HSE06 predicts that La on Zr's site next to Ti on Hf's site in HfZrO4 (Pc) (polar orthorhombic phase, Hf and Zr in alternate (001) planes, charge -2, spin 1/2, about C1 symmetry, nucleus: O with 1 Hf at 2.08 Å, 2 Zr at 2.08 to 2.19 Å and 1 Ti at 2.48 Å, 2.48 Å from the atom with the most spin) has a ¹⁷O isotropic hyperfine coupling constant of -3.08 MHz, an anisotropic ¹⁷O hyperfine coupling constant b (A∥ = a + 2b) of -0.96 MHz, a nuclear quadrupole coupling constant of ¹⁷O of -1.17 MHz, an EFG asymmetry parameter η of 0.64 and a ∫(ρ↑ − ρ↓) dV over the atom's Voronoi cell of 0.008 electrons. DD-PBE0 on HSE06 geometries gives a Ni substitutional on Ti in anatase TiO$_2$ (I4$_1$/amd) (charge -1, spin 1/2, about D2d symmetry, nucleus: O with 2 Ti at 1.86 to 1.93 Å and 1 Ni at 1.98 Å, 1.98 Å from the atom with the most spin, mean of 4 alike) a ¹⁷O isotropic hyperfine coupling constant of -43.3 MHz, an anisotropic ¹⁷O hyperfine coupling constant b (A∥ = a + 2b) of -6.11 MHz, a nuclear quadrupole coupling constant of ¹⁷O of -2.78 MHz and a ∫(ρ↑ − ρ↓) dV over the atom's Voronoi cell of 0.034 electrons. PBEsol on HSE06 geometries gives the La–Nb complex (La$_{\mathrm{Hf}}$–Nb$_{\mathrm{Hf}}$) in monoclinic HfO$_2$ (P2$_1$/c) (charge +2, spin 1, about C1 symmetry, nucleus: O with 1 O at 2.09 Å and 4 Hf at 2.20 to 2.51 Å, 8.06 Å from the atom with the most spin) a ¹⁷O isotropic hyperfine coupling constant of -26.0 MHz, an anisotropic ¹⁷O hyperfine coupling constant b (A∥ = a + 2b) of -32.6 MHz, a nuclear quadrupole coupling constant of ¹⁷O of -5.84 MHz and a ∫(ρ↑ − ρ↓) dV over the atom's Voronoi cell of 0.414 electrons. r2SCAN on HSE06 geometries gives a Rh substitutional on Al in α-Al$_2$O$_3$ (charge +1, spin 1/2, about C1 symmetry, nucleus: O with 3 Al at 1.86 to 2.00 Å and 1 Rh at 1.95 Å, 1.95 Å from the atom with the most spin) (remark: in a test radical the isotropic part was over 25% off the all-electron value) a ¹⁷O isotropic hyperfine coupling constant of -9.47 MHz and an anisotropic ¹⁷O hyperfine coupling constant b (A∥ = a + 2b) of -10.3 MHz. HSE06 predicts that the Zr–K complex (Zr$_{\mathrm{Si}}$–K$_{\mathrm{i}}$) in α-quartz SiO$_2$ (charge 0, spin 1/2, about C1 symmetry, nucleus: O with 1 Si at 1.58 Å and 1 Zr at 2.00 Å, 2.0 Å from the atom with the most spin) (remark: this charge is never the stable one) has a ¹⁷O isotropic hyperfine coupling constant of -8.90 MHz, an anisotropic ¹⁷O hyperfine coupling constant b (A∥ = a + 2b) of -1.82 MHz, a nuclear quadrupole coupling constant of ¹⁷O of -2.67 MHz, an EFG asymmetry parameter η of 0.51, a ∫(ρ↑ − ρ↓) dV over the atom's Voronoi cell of 0.040 electrons and a spin-up minus spin-down s occupation in the atom's PAW sphere of 0.001 electrons. PBEsol on HSE06 geometries predicts that Al on Ge's site next to N on O's site in alpha-quartz GeO2 (P3121) (charge +1, spin 1/2, about C1 symmetry, nucleus: O with 1 Al at 1.70 Å and 1 Ge at 1.71 Å, 2.56 Å from the atom with the most spin) has a ¹⁷O isotropic hyperfine coupling constant of -20.6 MHz, an anisotropic ¹⁷O hyperfine coupling constant b (A∥ = a + 2b) of -3.01 MHz, a nuclear quadrupole coupling constant of ¹⁷O of -5.31 MHz and a ∫(ρ↑ − ρ↓) dV over the atom's Voronoi cell of 0.021 electrons. DD-PBE0 on HSE06 geometries gives the F–Sc complex (F$_{\mathrm{O}}$–Sc$_{\mathrm{Mg}}$) in Mg1 O1 (charge 0, spin 1, about Cs symmetry, nucleus: O with 6 Mg at 2.06 to 2.14 Å, 3.62 Å from the atom with the most spin) (remark: the ground state is unsure) a ¹⁷O isotropic hyperfine coupling constant of -51.2 MHz, an anisotropic ¹⁷O hyperfine coupling constant b (A∥ = a + 2b) of -3.23 MHz, a nuclear quadrupole coupling constant of ¹⁷O of 0.46 MHz and a ∫(ρ↑ − ρ↓) dV over the atom's Voronoi cell of 0.058 electrons. HSE06 predicts that Ni on Zr's site in monoclinic ZrO2 (P21/c) (charge -1, spin 1/2, about C1 symmetry, nucleus: O with 2 Zr at 2.01 to 2.09 Å and 1 Ni at 2.18 Å, 2.18 Å from the atom with the most spin) has a ¹⁷O isotropic hyperfine coupling constant of -51.6 MHz, an anisotropic ¹⁷O hyperfine coupling constant b (A∥ = a + 2b) of -11.1 MHz, a nuclear quadrupole coupling constant of ¹⁷O of -2.15 MHz, an EFG asymmetry parameter η of 0.23, a ∫(ρ↑ − ρ↓) dV over the atom's Voronoi cell of 0.064 electrons and a spin-up minus spin-down s occupation in the atom's PAW sphere of 0.006 electrons. r2SCAN on HSE06 geometries gives the Be–Li complex (Be$_{\mathrm{Ga}}$–Li$_{\mathrm{Ga}}$) in beta-Ga$_2$O$_3$ (charge -2, spin 1/2, on the Ga site with 4 O at a mean 1.84 Å and the Ga site with 6 O at a mean 2.00 Å, about C1 symmetry, nucleus: O with 1 Be at 1.69 Å, 1 Ga at 1.88 Å and 1 Li at 2.26 Å, with the most spin) (remark: in a test radical the isotropic part was over 25% off the all-electron value) a ¹⁷O isotropic hyperfine coupling constant of -102 MHz and an anisotropic ¹⁷O hyperfine coupling constant b (A∥ = a + 2b) of -122 MHz. HSE06 predicts that a Co substitutional on Y in C-type Y$_2$O$_3$ (charge +2, spin 3, on the Y site with 6 O at a mean 2.28 Å, about C1 symmetry, nucleus: O with 4 Y at 2.20 to 2.37 Å, 5.39 Å from the atom with the most spin) (remark: a lower, rearranged state exists) has a ¹⁷O isotropic hyperfine coupling constant of -1.98 MHz, an anisotropic ¹⁷O hyperfine coupling constant b (A∥ = a + 2b) of -1.73 MHz, a nuclear quadrupole coupling constant of ¹⁷O of 0.94 MHz, an EFG asymmetry parameter η of 0.69, a ∫(ρ↑ − ρ↓) dV over the atom's Voronoi cell of 0.059 electrons and a spin-up minus spin-down s occupation in the atom's PAW sphere of 0.002 electrons. r2SCAN on HSE06 geometries predicts that a Mn substitutional on Hf in tetragonal Hf1 O4 Si1 (I4$_1$/amd) (charge -2, spin 5/2, about D2d symmetry, nucleus: O with 1 Si at 1.63 Å and 2 Hf at 2.07 to 2.33 Å, 4.57 Å from the atom with the most spin, mean of 4 alike) (remark: in a test radical the isotropic part was over 25% off the all-electron value) has a ¹⁷O isotropic hyperfine coupling constant of -0.52 MHz and an anisotropic ¹⁷O hyperfine coupling constant b (A∥ = a + 2b) of -0.14 MHz.